* clean (100) facet of TiN, ordered monolayer of the thiol C18H38S (R-SH → RS* + ½ H2, R = octadecyl), molecules packed at 3.2 per nm², 2 to a cell: rev-vdW-DF2 (remark: this kind of calculation missed its lab check; such tilts were far too large) average chain tilt angle with respect to the surface normal 56.5 °